Calculated properties

With optB86b-vdW, we obtain for a neutral vacant iridium site (next to 8 Ir and 4 Pt) in FeIr6Pt (#123) (relative to the pure elements, supercell of 32 atoms) (remark: doubtful: it includes the strain energy of another functional's geometry) a formation energy of 1.16 eV. Calculations on a neutral interstitial hydrogen atom in VWIr2 (#123) (relative to the pure elements, supercell of 32 atoms) with hybrid DFT (HSE06) (remark: doubtful: it includes the strain energy of another functional's geometry) yield a formation energy of -0.06 eV. With DFT-PBEsol, we obtain for a neutral Sb vacancy (next to 2 B) in InB4Sb5 (Cm) (30-atom cell, from the pure elements) a formation energy of 0.62 eV. With DFT (r2SCAN), we obtain for a neutral vacant palladium site in NbPdCu4 (#216) (relative to the pure elements, supercell of 24 atoms) a formation energy of 3.12 eV. Calculations on a neutral Ag-on-Y antisite (next to 5 Ag and 3 Ga) in Y4Ag3Ga (R-3m) (32-atom cell, from the pure elements) with DFT (r2SCAN) yield a formation energy of 1.24 eV. With vdW-DF-cx, we obtain for a neutral Ga interstitial in Pd6Ga8Al (R-3) (30-atom cell, from the pure elements) (remark: doubtful: it includes the strain energy of another functional's geometry) a formation energy of 0.87 eV. Calculations on a neutral vacant oxygen site (3-fold site) in YWO4 (#15) (relative to the pure elements, supercell of 24 atoms) with BLYP (remark: doubtful: it includes the strain energy of another functional's geometry) yield a formation energy of 5.16 eV. Calculations on a neutral vacant yttrium site (next to 4 Pd and 4 Zn) in Y3Pd2Zn (#164) (relative to the pure elements, supercell of 36 atoms) with DFT (LDA) (remark: doubtful: it includes the strain energy of another functional's geometry) yield a formation energy of 2.12 eV. With hybrid DFT (HSE06), we obtain for a neutral gold-on-platinum antisite defect (next to 8 Pd and 4 Pt) in Pt3Pd4Au (#12) (relative to the pure elements, supercell of 32 atoms) (remark: doubtful: it includes the strain energy of another functional's geometry) a formation energy of 0.07 eV. Calculations on a neutral V-on-Rh antisite in V2RhPt (Cmmm) (32-atom cell, from the pure elements) with SevenNet-l3i5 (machine-learned potential) yield a formation energy of 0.76 eV. Calculations on a neutral interstitial lithium atom in PbCd5S3Se3 (#8) (relative to the pure elements, supercell of 36 atoms) with r²SCAN+rVV10 (remark: doubtful: it includes the strain energy of another functional's geometry) yield a formation energy of -0.58 eV. Calculations on a neutral silicon-on-cobalt antisite defect in CoAlSi (#11) (relative to the pure elements, supercell of 36 atoms) with hybrid DFT (HSE06) (remark: doubtful: it includes the strain energy of another functional's geometry) yield a formation energy of 1.72 eV.